With MACE-MPA-0 (machine-learned potential), we obtain for Ba2HfTaO6 (P4/mmm, No. 123) a single-crystal elastic constant C44 of 67.89 GPa and a polycrystalline Poisson's ratio ν (Hill average) of 0.281.

Calculations on MgGeN2 (P3m1, No. 156) with PBEsol+D3 yield a single-crystal elastic constant C44 of 46.00 GPa, a polycrystalline Poisson's ratio ν (Hill average) of 0.287, a polycrystalline P-wave velocity of 7.149 km s⁻¹, a v_t (polycrystal) of 3.905 km s⁻¹ and a θ_D from the mean sound velocity of 565.3 K.